We ran r2SCAN on MgAlH5 [P21/c] and found that its mass loss as H2 in the first decomposition step is 5.37 %. We ran r2SCANh on BeMgH4 [Cmcm] and found that its mass loss as H2 in the first decomposition step is 5.40 %. When PtCaH6 [R-3m] is calculated with r2SCAN, the mass loss as H2 in the first decomposition step is 0.84 %. When β-KSiH3 [Pnma] is calculated with r2SCAN, the mass loss as H2 in the first decomposition step is 2.87 %. When YLaH4 [P4/nmm] is calculated with r2SCAN, the mass loss as H2 in the first decomposition step is 0.87 %. When Be2MgH6 [P21/c] is calculated with r2SCAN, the mass loss as H2 in the first decomposition step is 8.33 %.